Simulation summary

Crystal, Symmetry, System, Functional, Remark, Result
cubic Mn₄Co₈SnPb₃, Pm3̄m, "uniaxial [001] strain of +1.6%, laterally clamped", PBEsol+DMFT, -, largest lasting moment of a d shell in the paramagnet 3.655 μB; largest instantaneous moment of a d shell 3.783 μB
trigonal Pb₂VMo₂Se₁₀, P3̄m1, -, MS-B86bl, -, net magnetic moment 0.08 μB/atom
Fe2Pt7, P-31m, +1.5% uniaxial strain along [0001], GGA-PBEsol, -, net magnetic moment 0.93 μB/atom
tetragonal HfTaZr₂Ge₂, P4mm, -, PET-OMAD-S (machine-learned potential), -, elastic constant C11 141.5 GPa; elastic constant C12 163.3 GPa; elastic constant C13 85.62 GPa; elastic constant C33 274.6 GPa; elastic constant C44 41.58 GPa
rhombohedral Mg₃WO₆, R3, -, r²SCAN, -, density 5.589 g/cm³; mean distance to the nearest neighbour 1.956 Å; lattice constant a 5.124 Å; lattice constant c 13.83 Å; mean distance from the W site to its 6 nearest neighbours 1.933 Å
tetragonal Sc₅GaP₆, P4/mmm, -, GGA-PBEsol, -, formation energy -1.24 eV/atom
tetragonal MgIrAgIn, P4̄2m, -, SCAN+rVV10, -, density of states within about 0.4 eV of the Fermi level 0.331 states/eV per atom
tetragonal Cr₂MoZn₁₂, I4/m, -, DFT-LDA, -, net magnetic moment 0.47 μB/atom
tetragonal Fe₆Cu₃PdNi₂, P4/mmm, "(001) biaxial strain, ε = -1.5%", HISS, -, density of states within about 0.4 eV of the Fermi level 0.357 states/eV per atom; spin polarisation near the Fermi level -43.20 %; largest spin moment on one atom 3.280 μB
monoclinic C₂H₄Sb₄, Cc, pressure: 3 GPa, r2SCAN+D3(BJ), -, volume 15.9 Å³/atom
rhombohedral InCu₂Sn₄, R3̄m, -, PET-OMat-S (machine-learned potential), -, bulk modulus 53 GPa
monoclinic Mn₃FePt₄, P2/m, -, GAM, doubtful: it includes the strain energy of another functional's geometry, formation energy -0.39 eV/atom
Ag2ScSbSe4, Cmme, -, PET-MAD-S 1.6 (machine-learned potential), -, bulk modulus 67 GPa
RuAl3, P63/mmc, -2% biaxial strain in the (11-20) plane, vdW-DF3-opt2, -, calculated band gap 0.00 eV
orthorhombic TiMo, Pmmn, -, DFT-LDA, -, calculated band gap 0.00 eV
monoclinic ZrVS₃Se, Pm, -, r2SCAN+rVV10, -, density of states within about 0.2 eV of the Fermi level 0.328 states/eV per atom; spin polarisation near the Fermi level 79.57 %; largest spin moment on one atom 1.318 μB